Relaxed structures from a DFT study of these cases:
- trimethoxy(propyl)silane adsorbed on AlN(0001), with NH2 on three in four of the top Al atoms and NH3 on the rest
- the reaction N-H* + Si(nPr)(OMe)3 → N-Si(nPr)(OMe)2* + MeOH (Si(nPr)(OMe)3 = trimethoxy(propyl)silane) on AlN(0001), with NH2 on three in four of the top Al atoms and NH3 on the rest

They can include metastable forms and reference structures, such as a clean host or a free molecule. Learned potentials proposed many of the starting structures, and made any amorphous part.

A slab (Al48H36N60), relaxed in r2SCAN+rVV10 with the first 57 atoms held:
144
Lattice="10.7517 0 0 -5.3759 9.3113 0 0 0 35" pbc="T T F"
H 1.787 0.009 6
H -0.886 1.552 6
H 1.786 3.095 6
H 7.163 3.113 6
H 4.49 4.656 6
H 1.787 6.216 6
H 7.163 6.199 6
H -0.885 7.759 6
H 1.787 9.303 6
N 7.169 0.002 7.022
N 4.48 1.552 7.023
N 9.854 1.552 7.022
N 1.793 3.106 7.022
N 7.169 3.103 7.022
N -0.896 4.656 7.023
N 4.478 4.656 7.022
N -3.583 6.209 7.023
N 1.793 6.206 7.022
N -0.897 7.76 7.023
N 4.48 7.759 7.023
N -3.583 9.31 7.023
Al 3.621 0.063 7.587
Al 0.896 1.552 7.617
Al 6.199 1.552 7.587
Al 3.62 3.04 7.587
Al -1.755 3.167 7.587
Al 0.823 4.656 7.587
Al 6.272 4.656 7.617
Al -1.755 6.144 7.587
Al 3.62 6.271 7.587
Al 0.896 7.76 7.617
Al 6.199 7.759 7.587
Al 3.621 9.248 7.587
N 3.584 0 9.482
N 8.96 0 9.482
N 0.896 1.552 9.482
N 6.272 1.552 9.482
N -1.792 3.104 9.482
N 3.584 3.104 9.482
N 0.896 4.656 9.482
N 6.272 4.656 9.482
N -1.792 6.208 9.482
N 3.584 6.208 9.482
N -4.48 7.759 9.482
N 0.896 7.759 9.482
Al 1.792 0 10.07
Al 7.168 0 10.07
Al -0.896 1.552 10.07
Al 4.48 1.552 10.07
Al 1.792 3.104 10.07
Al 7.168 3.104 10.07
Al -0.896 4.656 10.07
Al 4.48 4.656 10.07
Al -3.584 6.208 10.07
Al 1.792 6.208 10.07
Al -0.896 7.759 10.07
Al 4.48 7.759 10.07
N -0.895 1.551 11.948
N 7.165 3.11 11.95
N -0.889 7.758 11.947
N -3.587 9.309 11.946
N 4.483 1.552 11.954
N 1.79 3.101 11.956
N -0.899 4.657 11.954
N 4.484 4.66 11.954
N 1.794 6.211 11.953
N 7.161 6.206 11.951
N 4.481 7.759 11.955
N 1.793 9.305 11.95
Al 0.892 1.54 12.562
Al 6.283 1.55 12.556
Al 3.591 3.11 12.553
Al 8.956 3.099 12.559
Al 0.895 4.664 12.551
Al 6.271 4.659 12.588
Al -1.802 6.216 12.557
Al 3.588 6.213 12.586
Al 0.898 7.758 12.581
Al 6.268 7.759 12.584
Al -1.795 9.305 12.554
Al 3.587 9.307 12.575
N 8.962 0.01 14.449
N 0.896 1.546 14.439
N 6.286 1.55 14.434
N -1.794 3.107 14.44
N 3.586 3.1 14.444
N 0.889 4.654 14.442
N -1.8 6.217 14.433
N -1.789 9.307 14.429
N 6.268 4.655 14.47
N 3.584 6.21 14.468
N -4.476 7.766 14.462
N 0.898 7.752 14.463
Al 4.496 1.539 14.969
Al 1.794 3.093 14.954
Al -0.911 4.665 14.967
Al 1.798 0.003 15.079
Al -0.898 1.558 15.07
Al 7.168 3.105 15.075
Al 4.481 4.659 15.096
Al 1.8 6.205 15.081
Al 7.155 6.215 15.089
Al -0.895 7.759 15.063
Al 4.483 7.779 15.12
Al 1.801 9.307 15.066
N 7.1 0.002 16.933
N 1.944 0.149 16.938
N 4.525 1.52 16.904
N -0.78 1.726 16.925
N 1.684 3.149 16.895
N 7.217 3.162 16.937
N -1.03 4.76 16.916
N 1.787 6.013 16.942
N 7.092 6.204 16.935
N -0.886 7.68 16.927
N 4.572 7.916 16.94
N 4.498 4.486 16.95
H 0.766 2.672 17.114
H 1.694 4.168 17.145
H 3.673 1.016 17.222
H 5.376 1.016 17.207
H 4.561 2.499 17.237
H -1.926 4.296 17.168
H -1.061 5.775 17.156
H 7.908 0.458 17.344
H 1.193 0.724 17.302
H 10.031 0.796 17.342
H 6.341 3.546 17.288
H -1.678 8.164 17.339
H -0.089 8.166 17.322
H 1.772 8.364 17.288
H 9.232 2.232 17.395
H 7.272 2.254 17.383
H 2.402 2.669 17.423
H 3.603 4.668 17.385
H 5.108 5.196 17.352
H 7.121 5.283 17.352
H 0.988 6.392 17.44
H 2.624 6.388 17.376
H -2.953 6.728 17.434
H 5.29 7.35 17.382
H -3.645 8.565 17.37
H -0.297 4.328 17.463
H 3.791 8.033 17.565
